First-principles data

With r2SCAN+rVV10, we obtain for Ga2Sc6O (10-10) (No. 164) a surface energy of 1.50 J/m2.
Calculations on PtYAs (10-13) (No. 194) with r²SCAN yield a surface energy of 1.23 J/m2.
Calculations on clinopyroxene MnNaGe2O6 (110) with r2SCAN+U yield a surface energy of 0.72 J/m2.
Calculations on Pd3YS4 (211) (No. 223) with r2SCAN+rVV10 yield a surface energy of 1.01 J/m2.